Simulation summary

Zr$_{2}$TiN in No. 71
functional: vdW-DF-C09
remark: doubtful: it includes the strain energy of another functional's geometry
ΔH$_{f}$: -1.17 eV/atom

MnCrIr$_{6}$ in No. 187
functional: LDA
remark: doubtful: it includes the strain energy of another functional's geometry
ΔH$_{f}$: -0.14 eV/atom

BaCaAg$_{2}$As$_{2}$ in No. 164
functional: optB88-vdW
remark: doubtful: it includes the strain energy of another functional's geometry
ΔH$_{f}$: -0.88 eV/atom

Y2Rh2In in Immm
functional: PBEsol
ΔH$_{f}$: -0.77 eV/atom

Ga$_{4}$Al$_{2}$PBi$_{4}$Sb in No. 1
functional: r2SCAN
ΔH$_{f}$: -0.08 eV/atom

CoPdPt$_{3}$Ni$_{4}$ in No. 42
functional: PET-OMat-S (machine-learned potential)
ΔH$_{f}$: -0.03 eV/atom

SrCa$_{4}$Ag$_{2}$ in No. 11
functional: r2SCAN
ΔH$_{f}$: -0.16 eV/atom

Zr$_{2}$TaSe$_{5}$Te in No. 8
functional: r²SCAN+D3(BJ)
ΔH$_{f}$: -1.24 eV/atom